At the r2SCAN level, Mn4Al3 [C2/m] shows a density ρ of 4.94 g/cm3, an energy relative to competing phases of 112 meV/atom, a cohesion energy of 3.56 eV per atom and a DOS at E_F of 0.75 per eV per atom.
At the r2SCAN+rVV10 level, KBa2O (potassium barium oxide) [#67] shows a density ρ of 2.47 g/cm3, an energy relative to competing phases of 5 meV/atom, a cohesion energy of 3.46 eV per atom and a DOS at E_F of 0.55 per eV per atom.
According to r2SCAN, Sc2Ti6O (scandium titanium oxide) [#164] has a density ρ of 4.26 g/cm3, an energy relative to competing phases of 106 meV/atom, a cohesion energy of 4.94 eV per atom and a DOS at E_F of 0.83 per eV per atom.
According to r2SCAN, AgAsO2 [Pbca] has a density ρ of 5.26 g/cm3, an energy relative to competing phases of 69 meV/atom and a cohesion energy of 3.72 eV per atom.
According to r2SCAN, Ge2Te3 [#12] has a density ρ of 4.50 g/cm3, an energy relative to competing phases of 21 meV/atom and a cohesion energy of 2.95 eV per atom.
According to r2SCANh, holmium orthoaluminate perovskite has a density ρ of 7.98 g/cm3 and an energy relative to competing phases of -8 meV/atom.
According to r2SCAN+rVV10, SrO2 [I4/mmm] has a density ρ of 4.83 g/cm3, an energy relative to competing phases of -102 meV/atom and a cohesion energy of 4.71 eV per atom. In experiments on it, the density is 4.78 g/cm³.
At the r2SCAN+rVV10 level, Ag4CdGe2S7 [#9] shows a density ρ of 4.88 g/cm3, an energy relative to competing phases of 6 meV/atom and a cohesion energy of 3.47 eV per atom.
According to r2SCAN, Zr3O2 (zirconium oxide) [#167] has a density ρ of 7.06 g/cm3, an energy relative to competing phases of 64 meV/atom, a cohesion energy of 6.84 eV per atom and a DOS at E_F of 0.16 per eV per atom.
According to r2SCAN+U+rVV10, BaCu2O2 (barium copper oxide) [#141] has a density ρ of 6.10 g/cm3 and an energy relative to competing phases of -39 meV/atom.
According to r2SCAN, La2Zn3Al6 intermetallic [#189] has a density ρ of 4.77 g/cm3, an energy relative to competing phases of 28 meV/atom, a cohesion energy of 3.50 eV per atom and a DOS at E_F of 0.26 per eV per atom.
At the r2SCAN level, barium yttrium oxide [#62] shows a density ρ of 5.77 g/cm3, an energy relative to competing phases of -29 meV/atom and a cohesion energy of 6.68 eV per atom.
According to r2SCAN, CaLaAlO4 (calcium lanthanum aluminum oxide) [#107] has a density ρ of 5.30 g/cm3 and a cohesion energy of 6.47 eV per atom.
According to r2SCAN, GdRuSb2 [P4/nmm] has a density ρ of 8.90 g/cm3, an energy relative to competing phases of 71 meV/atom, a cohesion energy of 4.55 eV per atom and a DOS at E_F of 0.35 per eV per atom.
According to r2SCAN, Th3AsN3 [#148] has a density ρ of 8.86 g/cm3, an energy relative to competing phases of 3 meV/atom and a cohesion energy of 6.83 eV per atom.
At the r2SCAN level, TaW intermetallic [#227] shows a density ρ of 18.10 g/cm3, an energy relative to competing phases of 39 meV/atom, a cohesion energy of 8.01 eV per atom and a DOS at E_F of 0.73 per eV per atom.
At the r2SCAN level, TiNb4C4 (titanium niobium carbide) [#87] shows a density ρ of 7.03 g/cm3, an energy relative to competing phases of 18 meV/atom, a cohesion energy of 7.50 eV per atom and a DOS at E_F of 0.42 per eV per atom.
According to r2SCAN+U, BaCo3(P2O7)2 [#14] has a density ρ of 4.13 g/cm3 and an energy relative to competing phases of -7 meV/atom.
At the r2SCAN+rVV10 level, BaSrMgP2 (barium strontium magnesium phosphide) [#36] shows a density ρ of 3.66 g/cm3, an energy relative to competing phases of 49 meV/atom and a cohesion energy of 3.82 eV per atom.
According to r2SCAN, Rh3Te2 (rhodium telluride) [#63] has a density ρ of 10.39 g/cm3, an energy relative to competing phases of 36 meV/atom, a cohesion energy of 4.45 eV per atom and a DOS at E_F of 0.62 per eV per atom.
According to r2SCAN+U, VF3 [R-3c] has a density ρ of 3.57 g/cm3 and an energy relative to competing phases of -127 meV/atom. As measured, VF3 (R-3c) has a density of 3.363 g/cm³ (hexagonal).
According to r2SCAN+rVV10, SnGeO4 [#13] has a density ρ of 6.82 g/cm3, an energy relative to competing phases of 31 meV/atom and a cohesion energy of 5.05 eV per atom.
According to r2SCAN, o-trizirconium tetranitride has a density ρ of 6.30 g/cm3, an energy relative to competing phases of -28 meV/atom and a cohesion energy of 6.98 eV per atom. In experiments on Zr3N4 (phase not stated), the density is 5.9 g/cm³.
At the optB86b-vdW level, Nb3Te2 [I4/mmm] shows a density ρ of 7.91 g/cm3, an energy relative to competing phases of -9 meV/atom and a DOS at E_F of 0.52 per eV per atom.